| crystal | space group | system | method | remark | result |
|---|---|---|---|---|---|
| TiNi12 | I4/mmm | - | r2SCAN meta-GGA | - | density of electronic states g(E) within roughly 0.4 eV on either side of the Fermi level 1.285 states/eV per atom; spin polarization P close to the Fermi level -62.76 %; highest spin magnetic moment among all atomic sites 0.635 μB |
| Cd2HgZnTe4 | P-42m | In_{Zn}, 1 out of 4 | r²SCAN+rVV10 | - | substitution energy E_sub 1.01 eV |
| BaMgLaRuO6 | I-4 | - | DFT-LDA | not the ground state | highest spin magnetic moment among all atomic sites 0.000 μB |
| ZrPt12In3 | P4/mmm | Ga_{In} (site 2 of 2), 1 out of 6 | r2SCAN meta-GGA | - | density of electronic states g(E) within roughly 0.4 eV on either side of the Fermi level 0.555 states/eV per atom |
| Ti4NbN4 | I4/m | neutral Ti_{Nb}, 36 atoms per supercell, pure elements as reference | DFT (PBEsol) | - | formation energy -0.82 eV |
| Cu2ZnSiS2Se2 | C2 | - | DFT (PBEsol) | doubtful | ε_s 11.1 |
| Sr4YTe5 | I4/m | - | WC | - | density of electronic states g(E) within roughly 0.4 eV on either side of the Fermi level 0.338 states/eV per atom |
| La3SnSb2 | Immm | neutral O interstitial, 30-atom cell, from the pure elements | SOGGA | doubtful: it includes the strain energy of another functional's geometry | formation energy -3.39 eV |